Computed values

1. orthorhombic AuCu2Sn (No. 63), (001) facet, 6.6 Å slab: GGA-PBEsol average DOS within approximately ±0.2 eV of the Fermi level 0.384 states/eV per atom
2. orthorhombic TiMoCo (No. 46), (010) facet, 5.8 Å slab: r²SCAN average DOS within approximately ±0.2 eV of the Fermi level 1.371 states/eV per atom
3. LaCo4Ni (Cmmm): GGA-PBEsol average DOS within approximately ±0.4 eV of the Fermi level 1.317 states/eV per atom, spin polarization P close to the Fermi level -63.72 %, maximum site-projected spin moment 1.446 μ_B
4. hexagonal TaW2N3 (No. 187): GGA-PBE unit-cell parameter a 2.903 Å, c lattice constant 8.680 Å
5. trigonal TaSeS (No. 156): LDA (remark: doubtful: it includes the strain energy of another functional's geometry) mixing energy relative to TaSe2 and TaS2 in the P-3m1 structure 2.930 meV per atom
6. hexagonal Sc2In (No. 194), neutral missing In atom (v_In), 36 atoms per supercell: GGA-PBE average nearest-neighbor outward relaxation at the defect site -0.190 Å, largest displacement of a host atom 1.312 Å
7. rock-salt BaSe (Fm-3m), neutral H interstitial, 32-atom cell: GGA-PBEsol M_tot per cell 1 μ_B, maximum site-projected spin moment 0.371 μ_B
8. tetragonal Zn8SeS3Te4 (No. 119): PBE+D4 harmonic mean of the directional hole effective masses 0.223 mₑ, mixing energy relative to Zn2SeTe and Zn2STe in the P-4m2 structure 2.396 meV per atom
9. trigonal AgAuCuSn (No. 156), (11-20) facet, 4.2 Å slab: GGA-PBEsol average nearest-neighbor distance ⟨dNN⟩ 2.562 Å, film thickness measured between the outermost atomic centers 2.402 Å, minimum nearest-neighbour distance 2.541 Å
10. Bi2Sb2STe5 (P1), neutral Te vacancy (site 5 of 5), 30-atom cell: HSE06@PBE calculated widest gap in the density of states around EF 0.449 eV, calculated energy gap between occupied and unoccupied states 0.449 eV
11. cubic GeHfO4 (No. 216), Ga substituting for Hf (Ga_Hf), site fraction 1/4: GGA-PBEsol (remark: doubtful) substitution energy E_sub 7.24 eV
12. hexagonal TaSnS2 (No. 194), neutral O at an interstitial site (O_i), vs. pure elements, 32 atoms/cell: GGA-PBEsol formation energy -1.92 eV
13. stishovite (silica), (110) facet, 15.0 Å slab: GGA-PBE conduction band minimum below the vacuum level 4.02 eV [observed: SiO2 (amorphous): electron affinity 0.9 eV (298 K)]
14. beta-BiI (C2/m), S substituting for I (site 2 of 2), 1 in 12: PBE+D3(BJ) (remark: doubtful) M_tot per cell 0.183 μ_B, maximum site-projected spin moment 0.024 μ_B
15. tetragonal Mg2Ag (No. 139), (001) facet, 15.1 Å slab: GGA-PBEsol surface formation energy 0.78 J/m2
16. hexagonal Ta2NbC3 (No. 187), neutral missing Nb atom (v_Nb), 36 atoms per supercell: r²SCAN average nearest-neighbor outward relaxation at the defect site 0.062 Å, largest displacement of a host atom 0.109 Å